With r2SCAN+rVV10, we obtain for HF over Pt(111) partly covered by a (2×2) O adlayer of one-quarter monolayer in fcc threefold hollows (undissociated, 0.94 molecules/nm²) a shortest F-H···O hydrogen bond length, from adsorbate H to acceptor O of 1.88 Å and a maximum adsorption-induced F–H bond length change of 0.015 Å.
With r2SCAN+rVV10, we obtain for one Ar atom in methylated silica glass (SiCOH) with equal numbers of methyl groups and Si atoms (simulation cell Si$_{22}$C$_{22}$O$_{33}$H$_{66}$) (guest in the most stable position of one cell, its centre 2.66 Å from the nearest atom of the empty glass, nearest guest–host pair Ar–H at 2.77 Å) (remark: not checked against measurements; the glass is a bond-switching model) an insertion energy (from the gas phase, negative when bound) of -0.22 eV and a ZPE term in the dissolution energy of 0.01 eV.
With ωB97M-V/SMD//B3LYP-D4 with 12 explicit outer waters and a learned potential's vibrations, we obtain for the aqueous conversion of [Ce(C2H3O2)(H2O)7]²⁺ (capped square antiprismatic, doublet, ligand bound by 2 carboxyl O) to [Ce(C2H3O2)(H2O)8]²⁺ (capped square antiprismatic, doublet, ligand bound by 1 carboxyl O) (balanced by liquid water; ligand, in any protonation state: acetate) (remark: not checked against measurements; unsure by about 10 kJ/mol) a ΔG°(25 °C) of 7.0 kJ mol⁻¹.
With optB88-vdW//rev-vdW-DF2, we obtain for the reaction Ti(CH3)2Cp2* → Ti(cyclo[CCHCHCHCH])(CH3)2(Cp)* + H* on Si-terminated C49-TiSi2(021) (axes a < c < b) (remark: the same calculation in rev-vdW-DF2 missed its lab check; the barrier may be far too high, as the path may not begin at the reactant's lowest pose) an activation energy (E$_{a}$) relative to the adsorbed reactant state of 1.52 eV and a TS energy vs. gas-phase reactant of 0.21 eV.
With HSE06-D3(BJ)//r2SCAN+rVV10 with a CCSD(T) cluster correction, we obtain for the reaction O-H* + AlHMe2 → O-AlMe2* + H2 (first ligand exchange) on (101) face of α-cristobalite (SiO$_{2}$) bearing 4.9 single silanols (≡Si–OH) per square nanometre (lateral cell size 1.63 nm²) (remark: r2SCAN+rVV10 missed its lab check on barriers) an activation energy E$_{a}$ measured from the adsorbed state of 0.76 eV, an E(TS) − E(separated reactants) of -0.58 eV and an activation barrier for the reverse reaction, starting from the adsorbed products of 1.69 eV.
Calculations on a F-on-O substitution (F$_{\mathrm{O}}$) in α-alumina (space group R$\bar{3}$c) (ground-state configuration in each charge state) with HSE06 (remark: not checked against measurements) yield a trap level E$_{t}$ − E$_{v}$ (+/−) of 7.54 eV, a dε(+1/-1)/dP, referenced to the VBM of 18 meV/GPa and a rate of change with pressure of E$_{C}$ − E$_{T}$ for the (+1/-1) level of 33 meV/GPa.
With rev-vdW-DF2, we obtain for the band of the Si-P stretch of PH2 bonded to Si (mixed with the motion of the slab's own bonds; one mode per cell) at the reacting site after the step PH3(g) → PH2* + H* (at two neighbouring top atoms (bare Si and bare Si)) on otherwise hydrogen-terminated Si(111) surface (A$_{cell}$ = 1.2 nm²) (remark: the product may have lower forms) a wave number (harmonic) of 443 cm^-1.
With PBEsol (partly with r2SCAN force constants) + T-matrix and Boltzmann transport, we obtain for a Ba-on-Mg substitution (Ba$_{\mathrm{Mg}}$) in magnesium oxide (electrically neutral) (remark: the same calculation in r2SCAN missed its lab check) a critical defect concentration for a 10% drop in κ$_{L}$ at 300 K of 1.3e+19 cm⁻³ and a critical defect concentration for a 50% drop in κ$_{L}$ at 300 K of 1.9e+20 cm⁻³.
With r2SCAN on r2SCAN+rVV10 geometries, we obtain for a surface Ni atom (bonded to 4 Si, and to C of the adsorbate; 0.3 Å above the adsorbate-free surface's top heavy atom) beside reacted Cr(CO)6 (split into C5CrO5 (on Ni and Si) and CO (on Ni)) on clean NiSi(010) surface (indexed in Pnma with b as the shortest axis) (adsorption density 0.89 nm⁻²) (remark: the thin slab distorts; the surface is metastable, as it has a lower form; other products may be lower) a ground-state QTAIM charge of Ni of -0.28 e and an atoms-in-molecules (AIM) charge on Ni with the core vacancy present and its charge counted of 0.04 e.
With optB88-vdW//rev-vdW-DF2, we obtain for cubic cobalt monosilicide(201) surface (space group P2$_{1}$3) (outer planes as cut: Co/Si/Si/Si at depths of 0.0/0.2/0.4/0.8 Å) (remark: not checked against measurements) a WF of 4.76 eV. When CoSi (P213) is measured, the work function is 4.87 eV (polycrystal).
Calculations on the AsH$_{2}$ + O channel of gas-phase As(O)H$_{2}$ dissociation with PBE0-D3(BJ)//ωB97X-D3(BJ) (remark: not checked against measurements) yield a bond dissociation energy at 0 K of 3.31 eV.
Calculations on an O atom (bonded to 2 In, 1 Ga and 1 Zn; 3.99 Å from the defect) at an O vacancy (charge 0; the missing O was bonded to 1 Ga and 2 Zn; nearest metals Zn at 1.5 Å, Ga at 1.6 Å, Zn at 1.8 Å, Zn at 3.4 Å and In at 3.6 Å) in amorphous InGaZnO_x (In/Ga/Zn molar ratio 1/1/4) with LAK on r2SCAN geometries (remark: such values missed their lab check; a learned potential made the glass) yield a ¹⁷O quadrupole coupling constant (C_Q) of 3.29 MHz.